Simulation summary

1. SrCaO₂ (I4₁/amd), +3% uniaxial strain along [110], other dimensions held: r2SCAN+D3(BJ)-ATM lowest zone-centre optic mode frequency (negative when imaginary) 136.3 cm-1, average high-frequency dielectric constant 3.519, mean long-wavelength refractive index 1.876
2. YSc₂GaN₄ (Pm): MVS CBM effective mass 0.74 mₑ
3. Sc₂Zr₂FeRuCo₂ (I4mm): PET-OMat-S (machine-learned potential) ΔHf -0.4 eV/atom
4. AlNbO₄ (I4₁md): GGA-PBEsol polycrystalline P-wave velocity 8.629 km/s, speed of sound (shear waves, polycrystal) 4.730 km/s, Debye temperature (elastic) 722.0 K
5. Ta₂AgPdAl₂ (C2/m), on the lattice of Ta2CuPdAl2: GGA-PBEsol average DOS within approximately ±0.2 eV of the Fermi level 0.583 states/eV per atom
6. Pb₆S₃Se₂Te (P3m1): r2SCAN meta-GGA directionally averaged hole effective mass (harmonic mean) 0.517 mₑ
7. RbAlPH (P6₃mc), +3% biaxial strain in the (0001) plane: HSE06 hybrid DFT lattice parameter a 4.088 Å, c-axis lattice parameter 12.54 Å, theoretical density 2.642 g/cm3, mean nearest-neighbour (NN) spacing 2.126 Å, shortest Al–neighbor distance in the first coordination shell 1.656 Å, longest Al bond length in the first coordination shell 1.656 Å
8. Ca₂CdNi₂ (Immm): vdW-DF-cx mean atomic volume 20 Å3/atom
9. Ca2GaSbO6 (I4/m): GGA-PBEsol highest zone-center phonon frequency of the computed cell 766.2 cm-1
10. L12 YAl₃: PET-OMAD-S (machine-learned potential) G_Hill 61.18 GPa, E_VRH 146.1 GPa, elastic stiffness c11 154.9 GPa, elastic stiffness c12 41.93 GPa, elastic stiffness c44 64.52 GPa, Poisson's ratio from the Hill-averaged bulk and shear moduli 0.194
11. Ti₄PAsBiSb (P2/m): GGA-PBEsol bulk elastic modulus 109 GPa
12. TiWSe₂Te₂ (P-6m2), on the lattice of NbWSe2Te2: rVV10 average DOS within approximately ±0.2 eV of the Fermi level 0.436 states/eV per atom